Calculated properties

When RhZn2In (I-4m2, tetragonal) is calculated with SCAN, the density of states within about 0.2 eV of the Fermi energy is 0.288 states/eV per atom and the average Fermi velocity is 7.118 10⁵ m/s.